Within DFT-LDA, rock-salt aluminium antimonide (remark: doubtful: it includes the strain energy of another functional's geometry) is found to have an energy relative to zinc blende of 205.1 meV/atom.